Simulation summary

crystal; symmetry; theory; remark; E_form [eV/atom]
BeZnSi2Sb3P; P1; hybrid DFT (HSE06); doubtful: it includes the strain energy of another functional's geometry; -0.07
hexagonal Hf2SiB6; #191; MS2; -; -0.37